First-principles data

Formula; Space group; System; Theory; Polycrystalline Poisson's ratio ν (Hill average); Longitudinal sound velocity vl (polycrystalline) [km s⁻¹]; Polycrystalline transverse sound velocity [km s⁻¹]; θD from the mean sound velocity [K]
ScAs; Fm-3m; on the lattice of ScSb; LDA; 0.143; 4.498; 2.903; 329.5